Simulation summary

Q: What does PBEsol on rescaled r²SCAN geometries give for a free-standing 0.48 nm diameter [110] nanowire of tetragonal Si2W (I4/mmm) (6 atoms per unit cell, composition W2Si4, T = 300 K, transport along the wire axis) (remark: not checked against measurements; partly reconstructed from the ideal cut; run without spin, though it may be magnetic)?
A: The ballistic conductance (Fermi level shifted by -0.2 eV) is 2.28 G₀, the ballistic conductance (Fermi level shifted by -0.1 eV) is 2.00 G₀, the ballistic conductance (Fermi level shifted by +0.1 eV) is 1.12 G₀ and the ballistic conductance (Fermi level shifted by +0.2 eV) is 2.71 G₀.

Task: estimate the PBEsol on rescaled r²SCAN geometries result for a free-standing 1.85 nm diameter [100] nanowire of IrAl (Pm-3m) (60 atoms per repeat, as Al30Ir30, 300 K, current along the wire) (remark: not checked against measurements; the k-mesh may miscount a channel).
Answer: ballistic conductance (Fermi level shifted by -0.2 eV) 23.4 G₀, ballistic conductance (Fermi level shifted by -0.1 eV) 22.2 G₀, ballistic conductance (Fermi level shifted by +0.1 eV) 20.6 G₀ and ballistic conductance (Fermi level shifted by +0.2 eV) 20.0 G₀

Task: estimate the PBEsol on rescaled r²SCAN geometries result for a free-standing 0.81 nm diameter [111] nanowire of RuAl (Pm-3m) (20 atoms per repeat, as Al10Ru10, 300 K, current along the wire) (remark: not checked against measurements; functionals differ widely on its moments).
Answer: ballistic conductance (Fermi level shifted by -0.2 eV) 3.29 G₀, ballistic conductance (Fermi level shifted by -0.1 eV) 2.33 G₀, ballistic conductance (Fermi level shifted by +0.1 eV) 4.19 G₀ and ballistic conductance (Fermi level shifted by +0.2 eV) 2.66 G₀

Q: What does r2SCAN give for a free-standing 0.86 nm diameter [110] nanowire of NiAl (Pm-3m) (20 atoms per repeat, as Al10Ni10, 300 K, current along the wire) (remark: not checked against measurements)?
A: The ballistic conductance is 5.26 G₀, the ballistic conductance per cross-sectional area is 0.703 ×10¹⁵ S/m², the ratio to the bulk's ballistic conductance per area is 0.684 and the ratio to the bulk's conductivity (at the same constant relaxation time) is 0.395.

Task: estimate the RPBE on rescaled r²SCAN geometries result for a free-standing 0.87 nm diameter [110] nanowire of cubic CoSi2 (Fm-3m) (18 atoms per unit cell, composition Co6Si12, T = 300 K, transport along the wire axis) (remark: not checked against measurements).
Answer: ballistic conductance 5.09 G₀, ballistic conductance per cross-sectional area 0.641 ×10¹⁵ S/m², ratio to the bulk's ballistic conductance per area 0.819 and ratio to the bulk's conductivity (at the same constant relaxation time) 0.526

Q: What does RPBE on rescaled PBEsol geometries give for a free-standing 0.44 nm diameter [100] nanowire of Pt (Fm-3m) (4 atoms per repeat, 300 K, current along the wire) (remark: not checked against measurements)?
A: The ballistic conductance (Fermi level shifted by -0.2 eV) is 2.31 G₀, the ballistic conductance (Fermi level shifted by -0.1 eV) is 3.16 G₀, the ballistic conductance (Fermi level shifted by +0.1 eV) is 4.00 G₀ and the ballistic conductance (Fermi level shifted by +0.2 eV) is 4.00 G₀.

Task: estimate the r2SCAN result for a free-standing 1.06 nm diameter [010] nanowire of orthorhombic RhSi (Pnma) (20 atoms per unit cell, composition Rh10Si10, T = 300 K, transport along the wire axis) (remark: not checked against measurements; partly reconstructed from the ideal cut; another spin state competes).
Answer: ballistic conductance 4.92 G₀, ballistic conductance per cross-sectional area 0.431 ×10¹⁵ S/m², ratio to the bulk's ballistic conductance per area 1.14 and ratio to the bulk's conductivity (at the same constant relaxation time) 0.610

Task: estimate the PBEsol + non-self-consistent spin-orbit coupling on rescaled r²SCAN geometries result for a free-standing 0.98 nm diameter [110] nanowire of cubic AlRh (Pm-3m) (24 atoms per unit cell, composition Al12Rh12, T = 300 K, transport along the wire axis) (remark: not checked against measurements).
Answer: ballistic conductance (Fermi level shifted by -0.2 eV) 5.05 G₀, ballistic conductance (Fermi level shifted by -0.1 eV) 5.94 G₀, ballistic conductance (Fermi level shifted by +0.1 eV) 5.44 G₀ and ballistic conductance (Fermi level shifted by +0.2 eV) 7.02 G₀

Q: What does r2SCAN give for a free-standing 0.97 nm diameter [10-10] nanowire of hexagonal CW (P-6m2) (36 atoms per unit cell, composition W18C18, T = 300 K, transport along the wire axis) (remark: not checked against measurements; a slightly lower magnetic state may exist)?
A: The ballistic conductance is 3.18 G₀, the ballistic conductance per cross-sectional area is 0.331 ×10¹⁵ S/m², the ratio to the bulk's ballistic conductance per area is 1.25 and the ratio to the bulk's conductivity (at the same constant relaxation time) is 0.482.

Q: What does RPBE on rescaled r²SCAN geometries give for a free-standing 0.57 nm diameter [110] nanowire of cubic NTi (Fm-3m) (8 atoms per unit cell, composition Ti4N4, T = 300 K, transport along the wire axis) (remark: not checked against measurements)?
A: The ballistic conductance (Fermi level shifted by -0.2 eV) is 2.70 G₀, the ballistic conductance (Fermi level shifted by -0.1 eV) is 2.61 G₀, the ballistic conductance (Fermi level shifted by +0.1 eV) is 0.986 G₀ and the ballistic conductance (Fermi level shifted by +0.2 eV) is 1.07 G₀.

Task: estimate the PBEsol + non-self-consistent spin-orbit coupling on rescaled r²SCAN geometries result for a free-standing 1.64 nm diameter [100] nanowire of TaAs (I41md) (42 atoms per repeat, as Ta21As21, 300 K, current along the wire) (remark: not checked against measurements; partly reconstructed from the ideal cut; functionals differ widely on its moments; its moments gain little, and may vanish with more k-points; the k-mesh may miscount a channel).
Answer: ballistic conductance 5.12 G₀, ballistic conductance per cross-sectional area 0.189 ×10¹⁵ S/m², ratio to the bulk's ballistic conductance per area 5.74 and ratio to the bulk's conductivity (at the same constant relaxation time) 2.16

Q: What does RPBE on rescaled r²SCAN geometries give for a free-standing 0.65 nm diameter [100] nanowire of Al3Ti (I4/mmm) (D022 structure, 8 atoms per repeat, as Al6Ti2, 300 K, current along the wire) (remark: not checked against measurements)?
A: The ballistic conductance is 2.47 G₀, the ballistic conductance per cross-sectional area is 0.571 ×10¹⁵ S/m², the ratio to the bulk's ballistic conductance per area is 1.06, the ratio to the bulk's conductivity (at the same constant relaxation time) is 0.674 and the share of the ballistic conductance in the majority spin channel is 45 %.

Q: What does r2SCAN give for a free-standing 0.56 nm diameter [100] nanowire of tetragonal MoSi2 (I4/mmm) (6 atoms per unit cell, composition Mo2Si4, T = 300 K, transport along the wire axis) (remark: not checked against measurements; partly reconstructed from the ideal cut; gapped, so only thermal carriers conduct and the value is very unsure)?
A: The ballistic conductance is 0.606 G₀, the ballistic conductance per cross-sectional area is 0.187 ×10¹⁵ S/m², the ratio to the bulk's ballistic conductance per area is 1.73 and the ratio to the bulk's conductivity (at the same constant relaxation time) is 1.05.

Task: estimate the r2SCAN result for a free-standing 0.6 nm diameter [111] nanowire of Mo3Al (Pm-3n) (16 atoms per repeat, as Al4Mo12, 300 K, current along the wire) (remark: not checked against measurements; magnetic here, unlike the bulk, perhaps spuriously; functionals differ widely on its moments; its moments gain little, and may vanish with more k-points).
Answer: ballistic conductance 0.953 G₀, ballistic conductance per cross-sectional area 0.261 ×10¹⁵ S/m², ratio to the bulk's ballistic conductance per area 0.509, ratio to the bulk's conductivity (at the same constant relaxation time) 0.228 and share of the ballistic conductance in the majority spin channel 51 %

Task: estimate the r2SCAN result for a free-standing 1.06 nm diameter [100] nanowire of cubic Nb (Im-3m) (temperature 300 K, axial current flow, 16 atoms in the 1D unit cell) (remark: not checked against measurements; magnetic here, unlike the bulk, perhaps spuriously; another spin state competes; the k-mesh may miscount a channel).
Answer: ballistic conductance (Fermi level shifted by -0.2 eV) 11.6 G₀, ballistic conductance (Fermi level shifted by -0.1 eV) 10.8 G₀, ballistic conductance (Fermi level shifted by +0.1 eV) 11.7 G₀ and ballistic conductance (Fermi level shifted by +0.2 eV) 15.3 G₀

Q: What does PBEsol on rescaled r²SCAN geometries give for a free-standing 0.96 nm diameter [110] nanowire of cubic Rh (Fm-3m) (temperature 300 K, axial current flow, 14 atoms in the 1D unit cell) (remark: not checked against measurements; functionals differ widely on its moments)?
A: The ballistic conductance (Fermi level shifted by -0.2 eV) is 17.5 G₀, the ballistic conductance (Fermi level shifted by -0.1 eV) is 17.5 G₀, the ballistic conductance (Fermi level shifted by +0.1 eV) is 17.3 G₀ and the ballistic conductance (Fermi level shifted by +0.2 eV) is 15.6 G₀.

Q: What does r2SCAN give for a free-standing 1.32 nm diameter [010] nanowire of TiSi2 (Fddd) (with a the shortest axis and c the longest, 81 atoms per repeat, as Ti27Si54, 300 K, current along the wire) (remark: not checked against measurements; partly reconstructed from the ideal cut; the k-mesh may miscount a channel)?
A: The ballistic conductance is 5.58 G₀, the ballistic conductance per cross-sectional area is 0.314 ×10¹⁵ S/m², the ratio to the bulk's ballistic conductance per area is 0.529 and the ratio to the bulk's conductivity (at the same constant relaxation time) is 0.179.

Q: What does RPBE on rescaled r²SCAN geometries give for a free-standing 0.8 nm diameter [010] nanowire of orthorhombic NiSi (Pnma) (14 atoms per unit cell, composition Ni7Si7, T = 300 K, transport along the wire axis) (remark: not checked against measurements; partly reconstructed from the ideal cut; functionals differ widely on its moments; its moments gain little, and may vanish with more k-points)?
A: The ballistic conductance is 4.42 G₀, the ballistic conductance per cross-sectional area is 0.666 ×10¹⁵ S/m², the ratio to the bulk's ballistic conductance per area is 1.18 and the ratio to the bulk's conductivity (at the same constant relaxation time) is 0.749.

Task: estimate the PBEsol on rescaled r²SCAN geometries result for a free-standing 0.46 nm diameter [100] nanowire of cubic Ta (Im-3m) (temperature 300 K, axial current flow, 3 atoms in the 1D unit cell) (remark: not checked against measurements; functionals differ widely on its moments; very sensitive to the Fermi level).
Answer: ballistic conductance 2.48 G₀, ballistic conductance per cross-sectional area 1.19 ×10¹⁵ S/m², ratio to the bulk's ballistic conductance per area 0.642 and ratio to the bulk's conductivity (at the same constant relaxation time) 0.422

Q: What does PBEsol on rescaled r²SCAN geometries give for a free-standing 1.33 nm diameter [110] nanowire of cubic Au (Fm-3m) (temperature 300 K, axial current flow, 23 atoms in the 1D unit cell) (remark: not checked against measurements)?
A: The ballistic conductance is 16.5 G₀, the ballistic conductance per cross-sectional area is 0.945 ×10¹⁵ S/m², the ratio to the bulk's ballistic conductance per area is 1.03 and the ratio to the bulk's conductivity (at the same constant relaxation time) is 0.951.

Task: estimate the RPBE on rescaled r²SCAN geometries result for a free-standing 1.65 nm diameter [111] nanowire of W (Im-3m) (37 atoms per repeat, 300 K, current along the wire) (remark: not checked against measurements).
Answer: ballistic conductance 28.7 G₀, ballistic conductance per cross-sectional area 1.02 ×10¹⁵ S/m², ratio to the bulk's ballistic conductance per area 1.18 and ratio to the bulk's conductivity (at the same constant relaxation time) 0.788

Task: estimate the r2SCAN result for a free-standing 0.92 nm diameter [10-10] nanowire of MoP (P-6m2) (26 atoms per repeat, as Mo13P13, 300 K, current along the wire) (remark: not checked against measurements; magnetic here, unlike the bulk, perhaps spuriously; functionals differ widely on its moments; very sensitive to the Fermi level).
Answer: ballistic conductance (Fermi level shifted by -0.2 eV) 2.87 G₀, ballistic conductance (Fermi level shifted by -0.1 eV) 2.17 G₀, ballistic conductance (Fermi level shifted by +0.1 eV) 2.24 G₀ and ballistic conductance (Fermi level shifted by +0.2 eV) 3.11 G₀

Q: What does RPBE on rescaled r²SCAN geometries give for a free-standing 1.22 nm diameter [111] nanowire of cubic Ir (Fm-3m) (temperature 300 K, axial current flow, 55 atoms in the 1D unit cell) (remark: not checked against measurements)?
A: The ballistic conductance is 10.1 G₀, the ballistic conductance per cross-sectional area is 0.655 ×10¹⁵ S/m², the ratio to the bulk's ballistic conductance per area is 0.349 and the ratio to the bulk's conductivity (at the same constant relaxation time) is 0.0990.

Task: estimate the PBEsol on rescaled r²SCAN geometries result for a free-standing 0.96 nm diameter [001] nanowire of tetragonal Al2Cu (I4/mcm) (24 atoms per unit cell, composition Al16Cu8, T = 300 K, transport along the wire axis) (remark: not checked against measurements; partly reconstructed from the ideal cut; very sensitive to the Fermi level).
Answer: ballistic conductance (Fermi level shifted by -0.2 eV) 4.27 G₀, ballistic conductance (Fermi level shifted by -0.1 eV) 5.68 G₀, ballistic conductance (Fermi level shifted by +0.1 eV) 2.28 G₀ and ballistic conductance (Fermi level shifted by +0.2 eV) 3.06 G₀

Q: What does RPBE on rescaled r²SCAN geometries give for a free-standing 0.93 nm diameter [110] nanowire of tetragonal NbP (I41md) (20 atoms per unit cell, composition Nb10P10, T = 300 K, transport along the wire axis) (remark: not checked against measurements; partly reconstructed from the ideal cut; functionals differ widely on its moments; the k-mesh may miscount a channel)?
A: The ballistic conductance (Fermi level shifted by -0.2 eV) is 3.82 G₀, the ballistic conductance (Fermi level shifted by -0.1 eV) is 3.31 G₀, the ballistic conductance (Fermi level shifted by +0.1 eV) is 4.32 G₀ and the ballistic conductance (Fermi level shifted by +0.2 eV) is 3.30 G₀.

Task: estimate the RPBE on rescaled r²SCAN geometries result for a free-standing 0.43 nm diameter [110] nanowire of tetragonal AsNb (I41md) (4 atoms per unit cell, composition Nb2As2, T = 300 K, transport along the wire axis) (remark: not checked against measurements).
Answer: ballistic conductance 1.58 G₀, ballistic conductance per cross-sectional area 0.834 ×10¹⁵ S/m², ratio to the bulk's ballistic conductance per area 13.8, ratio to the bulk's conductivity (at the same constant relaxation time) 25.5 and share of the ballistic conductance in the majority spin channel 63 %

Task: estimate the PBEsol on rescaled r²SCAN geometries result for a free-standing 1.58 nm diameter [100] nanowire of cubic AlPt (P213) (66 atoms per unit cell, composition Al33Pt33, T = 300 K, transport along the wire axis) (remark: not checked against measurements; the k-mesh may miscount a channel).
Answer: ballistic conductance (Fermi level shifted by -0.2 eV) 4.45 G₀, ballistic conductance (Fermi level shifted by -0.1 eV) 4.39 G₀, ballistic conductance (Fermi level shifted by +0.1 eV) 3.20 G₀ and ballistic conductance (Fermi level shifted by +0.2 eV) 4.28 G₀

Q: What does r2SCAN give for a free-standing 0.65 nm diameter [110] nanowire of TaP (I41md) (10 atoms per repeat, as Ta5P5, 300 K, current along the wire) (remark: not checked against measurements; partly reconstructed from the ideal cut)?
A: The ballistic conductance is 3.38 G₀, the ballistic conductance per cross-sectional area is 0.781 ×10¹⁵ S/m², the ratio to the bulk's ballistic conductance per area is 14.5 and the ratio to the bulk's conductivity (at the same constant relaxation time) is 14.2.

Q: What does RPBE on rescaled r²SCAN geometries give for a free-standing 1.99 nm diameter [110] nanowire of cubic Cu (Fm-3m) (temperature 300 K, axial current flow, 69 atoms in the 1D unit cell) (remark: not checked against measurements; the k-mesh may miscount a channel)?
A: The ballistic conductance is 45.6 G₀, the ballistic conductance per cross-sectional area is 1.07 ×10¹⁵ S/m², the ratio to the bulk's ballistic conductance per area is 0.960 and the ratio to the bulk's conductivity (at the same constant relaxation time) is 0.816.

Q: What does RPBE on rescaled r²SCAN geometries give for a free-standing 0.46 nm diameter [2-1-10] nanowire of hexagonal Si2V (P6222) (6 atoms per unit cell, composition V2Si4, T = 300 K, transport along the wire axis) (remark: not checked against measurements; its moments gain little, and may vanish with more k-points)?
A: The ballistic conductance (Fermi level shifted by -0.2 eV) is 0.919 G₀, the ballistic conductance (Fermi level shifted by -0.1 eV) is 0.192 G₀, the ballistic conductance (Fermi level shifted by +0.1 eV) is 0.192 G₀ and the ballistic conductance (Fermi level shifted by +0.2 eV) is 1.13 G₀.

Q: What does r2SCAN give for a free-standing 1.05 nm diameter [100] nanowire of cubic NiSi2 (Fm-3m) (36 atoms per unit cell, composition Ni12Si24, T = 300 K, transport along the wire axis) (remark: not checked against measurements)?
A: The ballistic conductance is 4.89 G₀, the ballistic conductance per cross-sectional area is 0.436 ×10¹⁵ S/m², the ratio to the bulk's ballistic conductance per area is 0.835 and the ratio to the bulk's conductivity (at the same constant relaxation time) is 0.552.

Q: What does PBEsol on rescaled r²SCAN geometries give for a free-standing 0.47 nm diameter [010] nanowire of orthorhombic Ni2Si (Pnma) (6 atoms per unit cell, composition Ni4Si2, T = 300 K, transport along the wire axis) (remark: not checked against measurements)?
A: The ballistic conductance (Fermi level shifted by -0.2 eV) is 3.93 G₀, the ballistic conductance (Fermi level shifted by -0.1 eV) is 4.00 G₀, the ballistic conductance (Fermi level shifted by +0.1 eV) is 4.00 G₀ and the ballistic conductance (Fermi level shifted by +0.2 eV) is 4.00 G₀.